DFT results

r2SCAN run on GaBiGeO5 [C2/c, #15] finished: valence-band separation E_v1 − E_v2 = 0.29 eV
HSE06 run on CsAcSe2 [R-3m] finished: calculated smallest valence-to-conduction band separation at the same k-point = 3.39 eV, calculated E_g^SOC = 3.01 eV, calculated SOC-corrected minimum direct gap = 3.15 eV
r2SCAN run on MnRu3Ir12 [P4/mmm] finished: average Bader volume of Mn = 9.1 Å³, average Bader volume of Ru = 12.4 Å³, average Bader volume of Ir = 14.8 Å³
r2SCAN run on alpha-MnAs [P63/mmc] finished: ε″ (interband, 0.5 eV) = 71, ε″ (interband, 0.75 eV) = 64, ε″ (interband, 1 eV) = 28, ε″ (interband, 1.25 eV) = 19, ε″ (interband, 1.5 eV) = 15, ε″ (interband, 2 eV) = 13